| Compound | Symmetry | System | Method | Remark | a_iso(⁷³Ge) [MHz] | ⁷³Ge dipolar hyperfine constant T (A∥ = a_iso + 2T) [MHz] |
|---|---|---|---|---|---|---|
| Ge (germanium) | - | fluorine interstitial defect complexed with a single vacancy (Fᵢ–V_Ge), at the measured lattice, charge -2, spin 1/2, about C1 symmetry, nucleus: Ge with 3 Ge at 2.46 to 2.52 Å and 1 F at 2.60 Å, with the most spin | PBEsol on HSE06 geometries | probably depends on the cell's size; sensitive to the k-mesh; the isotropic part lacks core polarization | -154 | -5.85 |
| rutile germanium(IV) oxide | P4₂/mnm, tetragonal | germanium-site vacancy complexed with fluorine incorporated on the oxygen sublattice (V_Ge–F_O), charge -2, spin 1/2, about Cs symmetry, nucleus: Ge with 6 O at 1.86 to 1.91 Å, 1.91 Å from the atom with the most spin | PBEsol on HSE06 geometries | the isotropic part lacks core polarization | 11.1 | 0.19 |
| zinc-blende SiGe | - | silicon-site vacancy (V_Si), an ordered alloy, charge -3, spin 1/2, about C2v symmetry, nucleus: Ge with 4 Si at 2.41 to 2.43 Å, 4.18 Å from the atom with the most spin, mean of 2 alike | HSE06 | rough, as it's sensitive to the k-mesh; the isotropic part lacks core polarization | -11.5 | -1.72 |